Simulation summary

Q: What does RPBE//rev-vdW-DF2 give for SiHCl2 adsorbed on Si-terminated ZrSi2(021) (axes c < a < b) (remark: the same calculation in rev-vdW-DF2 missed its lab check)?
A: The ΔE<sub>form</sub> with HCl, SiH<sub>4</sub> and H<sub>2</sub> gases as the energy reference is -1.83 eV.

Q: What does DD-r2SCAN give for the complex formed by H in an interstitial position and a N interstitial (H<sub>i</sub>–N<sub>i</sub>) in GaN (energetically preferred configuration in each charge state) (remark: not checked against measurements)?
A: The lowest principal value of the force dipole tensor at defect charge q = 0 (positive when it dilates the crystal) is 12.6 eV, the middle principal value of the elastic dipole tensor P<sub>ij</sub> at q = 0 (positive = expands the crystal) is 14.1 eV and the elastic dipole tensor, max. principal value (q = 0, > 0 for expansion) is 25.7 eV.

Q: What does r2SCAN + defect scattering theory give for a substitutional Ga impurity (Ga<sub>Rh</sub>) in Rh (Fm-3m)?
A: The residual resistivity per atomic percent in the dilute limit is 3.17 μΩ cm per at.%.

Q: What does PBEsol on r2SCAN geometries give for the coherent (111) twin boundary in ZnSe (F-43m) (rotation twin, stretched equally by 2% along both in-plane directions)?
A: The potential energy offset for electrons across the fault, cation-face side minus anion-face side is 0.014 eV.

Q: What does RPBE//rev-vdW-DF2 give for I loss from SiCl<sub>3</sub>I* to give SiCl<sub>3</sub>* and I* on the Si-terminated (111) facet of C54-type TiSi<sub>2</sub> already carrying 8.8 Si adatoms per nm² (supercell area of 1.36 nm²) (remark: not checked against measurements)?
A: The reaction energy relative to isolated adsorbed species, without coadsorbate interactions is -0.73 eV.

Task: estimate the LAK + Landauer transport result for interstitial oxygen at an asymmetric grain boundary in bcc molybdenum (Σ23, 40.5°, (5 -14 3)∥(-5 -13 6)) (rank 17 among 86 sites, lowest MLIP energy first, solute density 0.66 nm⁻²) (remark: the same calculation in r2SCAN missed its lab check on pure metals' clean boundaries).
Answer: additional specific resistance due to the solute 0.048 fΩ m², specific resistance 1.02 fΩ m², average electron reflection coefficient, incident from the (5 -14 3) grain 54.9 %, average electron reflection coefficient, incident from the (-5 -13 6) grain 54.2 % and area-normalized Landauer conductance 0.5330 ×10¹⁵ S/m²

Task: estimate the harmonic transition-state theory on rev-vdW-DF2 result for the elementary step CH<sub>3</sub>C(CH<sub>3</sub>)CH<sub>3</sub>* → CH<sub>3</sub>C(CH<sub>2</sub>)CH<sub>3</sub>* + H* at the N/Ti-terminated (100) surface of TiN (remark: this method missed its lab check on barriers; a much lower path may exist).
Answer: log10(k<sub>f</sub>/s⁻¹) at 200 °C 1.2, log10(k<sub>f</sub>/s⁻¹) at 300 °C 3.5, log10(k<sub>f</sub>/s⁻¹) at 400 °C 5.1 and log₁₀(k_−1/s⁻¹), reverse step, per site with θ = 1 for each reacting adsorbate, T = 300 °C 6.7

Task: estimate the r2SCAN on HSE06 geometries result for Tc substituting for Ga in IGZO (P2/m) (Ga and Zn ordered in rows, charge +3, spin 1/2, about Cs symmetry, nucleus: Ga with 5 O at 1.84 to 2.09 Å, 3.44 Å from the atom with the most spin, mean of 2 alike) (remark: the isotropic part lacks core polarization; in a test radical the isotropic part was over 25% off the all-electron value).
Answer: gallium-69 contact hyperfine constant 9.72 MHz and Ga-69 dipolar hyperfine constant A<sub>dip</sub> (A∥ = A<sub>iso</sub> + 2A_dip) 0.62 MHz

Q: What does optB88-vdW//rev-vdW-DF2 give for the reaction 3/2 NiAl(s) + Ni(CH2CHCH2)Cp(g) → 1/2 Ni5Al3(s) + 11/2 C(s) + 5/2 CH4(g) (remark: this method missed its lab check, putting depositions too far uphill)?
A: The ΔE<sub>rxn</sub> (electronic) is -4.82 eV, the reaction free energy at 200 °C with each gas at 1 bar is -5.52 eV, the reaction free energy at 300 °C with each gas at 1 bar is -5.65 eV and the reaction free energy at 400 °C with each gas at 1 bar is -5.78 eV.

Q: What does r2SCAN+rVV10//rev-vdW-DF2 give for the reaction Ti(CH3)* + H* → Ti* + CH4* on Al-terminated Al3Ti(110) (remark: this method puts whole depositions too far uphill)?
A: The reaction energy relative to isolated adsorbed species, without coadsorbate interactions is 0.15 eV.

Task: estimate the r2SCAN on r2SCAN+rVV10 geometries result for a surface O atom (bonded to Si, and to Hf of the adsorbate; level with the adsorbate-free surface's top heavy atom) beside the adsorbed product of the step O-H* + Hf(NMe2)4 → O-Hf(NMe2)3* + HNMe2 on 4H-SiC(0001), with one OH on each top Si atom (coverage 1.02 per nm²) (remark: an idealized termination; the product may have lower forms).
Answer: ground-state QTAIM charge of O -1.49 e and Bader atomic charge q(O) in the core-hole final state, hole charge counted -0.87 e

Task: estimate the r2SCAN with semicore states result for an O atom (bonded to 3 Ga at 1.82 to 1.89 Å) in amorphous In-Ga-O with In:Ga = 1:2 (non-defective cell, melt-quench realization 1) (remark: such values missed their lab check; a learned potential made the glass).
Answer: ¹⁷O quadrupole coupling constant (C_Q) 4.98 MHz

Q: What does harmonic transition-state theory on optB88-vdW//rev-vdW-DF2 give for H<sub>2</sub>O* + Cl* → HCl* + OH* on Al-terminated RuAl(100) (remark: the same calculation in rev-vdW-DF2 missed its lab check on barriers)?
A: The log₁₀(k_−1/s⁻¹), reverse step, per site with θ = 1 for each reacting adsorbate, T = 300 °C is 12.5.

Task: estimate the DFT-PBEsol result for diffusion of the Si vacancy along the coincidence interface of C54 TiSi2(001) with Ru(0001) (matched at 1:3 surface cells, rotated by 29.9°, Ru strained by 2% and 1.4%, with a the shortest axis and c the longest) (remark: the same calculation in r2SCAN missed its lab check; an idealized interface).
Answer: segregation energy relative to the same defect in bulk TiSi<sub>2</sub> (negative = favourable) -0.58 eV

Q: What does PBE0-D3(BJ)//ωB97X-D3(BJ) give for gaseous P2H4 (name: diphosphane)?
A: The IE_v is 9.60 eV.

Task: estimate the transition-state theory on r2SCAN+rVV10 result for MoO2Br2 adsorbed on amorphous Si<sub>3</sub>N<sub>4</sub> film surface with NH<sub>2</sub> and NH site densities of 4.3 and 4.3 nm⁻², respectively (in-plane cell area 1.16 nm², pressure of the gas 10 Pa) (remark: not checked against measurements; one patch of a glass that a learned potential made; the slab has a lower form).
Answer: log10 of the fractional coverage of physisorbed or chemisorbed intact molecules in equilibrium with the gas at 250 °C, not counting reactions -0.6